At the DFT-PBEsol level, a (112̄0)-oriented surface of Sc₄Pd₂AuIn (R3̄m, No. 166) (7.1 Å film) shows a WF of 3.7 eV.
According to MACE-MPA-0 (machine-learned potential), La₂Co₂PbGe₃Si₂ (C2, No. 5) has an enthalpy of formation of -0.5 eV atom⁻¹.
According to DFT-HSE06, Rb₃TcO₄ (I4̄2m, No. 121) has an effective mass of electrons of 1.45 m0.
At the DFT-PBEsol level, SrFeB (P4/nmm, No. 129) shows a theoretical band gap Eg of 0.0 eV.
According to SCAN+rVV10, CsRbH₂Br₃Cl (C2, No. 5) has an enthalpy of formation of -1.4 eV atom⁻¹.
At the DFT-r2SCAN level, a (110)-oriented surface of YAlC (Cmcm, No. 63) (6.5 Å film) shows a DOS near EF (about ±0.2 eV) of 0.294 states/eV per atom.
At the HISS level, the neutral cobalt vacancy in a sheet of CoFCl (36-atom cell) (remark: doubtful) shows an E_vac − E_VBM of 8.5 eV.
At the DFT-PBEsol level, a slab cut parallel to the (110) plane of BaSr₂Zn (about 8 Å thick (on the ordered crystal's own axes), with Ca for the outermost Ba) shows a nearest-neighbor distance averaged over all atoms of 3.433 Å, a vertical distance between the top and bottom atoms of 5.437 Å and a distance from a substituted site to the nearest host atom in the film of 3.893 Å.
According to optB88-vdW, a substitutional antimony impurity at the molybdenum site in MoP₂ (Cmc2₁, No. 36) (1 in 12) (remark: doubtful: it includes the strain energy of another functional's geometry) has a substitution energy E_sub of 5.1 eV.
At the MS0 level, the (010) surface of Zr2PtGe (P21/m) (3.9 Å film) shows a DOS near EF (about ±0.2 eV) of 1.017 states/eV per atom.
At the DD-PBE0 level, Ag3PSe4 (Pmn21) shows a theoretical widest band gap in the vicinity of the Fermi level of 1.221 eV and a theoretical electronic gap between occupied and empty levels of 1.221 eV.
At the BEEF-vdW level, a (100)-oriented surface of BaZn₂Si₂ (I4/mmm, No. 139) (4.4 Å film) shows a DOS near EF (about ±0.2 eV) of 0.367 states/eV per atom.
According to DFT-r2SCAN, a neutral In-on-Ga antisite (next to 1 As and 3 P) in In2GaP2As (Cm) (36-atom cell) has a mean outward relaxation of the nearest neighbours around the defect of 0.143 Å and a largest atomic shift in the host crystal of 0.145 Å.
At the DFT-HSE06 level, Y substituting for Hf in MnHfF6 (Fm-3m) (1 in 4) (remark: doubtful: it includes the strain energy of another functional's geometry) shows a substitution energy E_sub of 1.9 eV.
At the r²SCAN+D3(BJ)-ATM level, a neutral germanium-on-phosphorus antisite defect in Fr₂GeP₂ (Ibam, No. 72) (30-atom cell) shows a total spin moment ms of the cell of 1 Bohr magnetons and a largest local magnetic moment (spin contribution) of 0.291 Bohr magnetons.
At the DFT-r2SCAN level, SrAuAg (P6̄m2, No. 187) shows a volume per atom of 26 Å³ per atom.